formula & symmetry & theory & electron effective mass m$_{n}$* (density of states) [m_0] & effective density of states in the conduction band at 300 K [cm^-3] & effective mass of holes [m_0] & hole density-of-states effective mass [m_0] & effective density of states in the valence band at 300 K [cm^-3] & energy separation between the two highest valence bands [eV] \\
\hline
RbBiF6 & R-3 & DFT-r2SCAN & 1.2 & 3.4e+19 & 17 & 37 & 5.6e+21 & 0.00 \\